DFT results

compound; space group; functional; remark; result
RuBiY2O8; Cmmm; r2SCAN meta-GGA; -; maximum integrated spin magnetization within an atomic sphere 0.57 μB
Ag2AcBS4; I222; r2SCAN meta-GGA; -; "effective electron mass in the c direction 0.41 mₑ; electron mass parallel to the a-axis 0.67 mₑ; b-axis electron effective mass 0.77 mₑ"
Au2AgY2; P4/mbm; r2SCAN meta-GGA; metallic, and in good metals electrons carry most of the heat; "ratio of bulk modulus to shear modulus 3.55; P-wave velocity VP 3.50 km s⁻¹; sound velocity vT (shear mode) 1.59 km s⁻¹; average sound velocity 1.79 km s⁻¹; TD 187 K; lower limit of lattice thermal conductivity 0.46 W/mK"
Na3TlP2O8; C2/m; r2SCAN meta-GGA; -; formation enthalpy -2.2 eV/atom
Pd3NiSr2Sb4; P-4m2; r2SCAN meta-GGA; -; "average Sr Bader charge 1.43 e; average Ni Bader charge -0.21 e; average Pd Bader charge -0.71 e; average Sb Bader charge -0.13 e"
Sr3Co4Ge4; I-43m; r2SCAN meta-GGA; -; "principal EFG component Vzz at the Sr site -13.0 ×10²¹ V/m²; electric field gradient asymmetry η at the strontium nucleus 0.00; magnitude of CQ(Sr) 95.9 MHz; highest ν_NQR(Sr) 16.0 MHz; principal EFG component Vzz at the Co site 2.08 ×10²¹ V/m²; electric field gradient asymmetry η at the cobalt nucleus 0.00"
CeK2CsF6; R3; HSE06 hybrid DFT; -; theoretical VBM–CBM gap 3.8 eV
SrRa4H10; R-3m; HSE06 hybrid DFT; -; "theoretical minimum vertical gap between the valence and conduction bands 2.87 eV; bandgap calculated with spin–orbit coupling (SOC) 2.06 eV; theoretical minimum direct band gap with spin-orbit coupling 2.86 eV"
TaCs2Br2Cl4; I4/mmm; r²SCAN+rVV10; -; "onset of opposite-spin states below the top of the valence band 2.74 eV; width of the fully spin-polarized energy window above the CBM 0.38 eV"
C12H22CdCl2N4S2; P-1; r2SCAN meta-GGA; -; r2SCAN gap without SOC 4.21 eV
Al4Au3PtCa2; P-4m2; r2SCAN meta-GGA; -; "Im ε_inter at ħω = 0.5 eV 72; Im ε_inter at ħω = 0.75 eV 87; Im ε_inter at ħω = 1 eV 45; Im ε_inter at ħω = 1.25 eV 25; Im ε_inter at ħω = 1.5 eV 21; Im ε_inter at ħω = 2 eV 12"
HoSm2Tl3Te6; C2/m; r²SCAN+rVV10; -; "m*_DOS (electrons) 2.6 mₑ; 300 K effective density of conduction-band states NC 1e+20 cm^-3; spacing of the two lowest CBs 0.12 eV; valence-band hole effective mass 0.22 mₑ; hole DOS mass mdh 0.21 mₑ; effective density of states in the valence band at 300 K 2.5e+18 cm^-3"